First-principles data

- RuNiCoGa in F-43m, No. 216: r2SCAN+rVV10 formation energy -0.06 eV per atom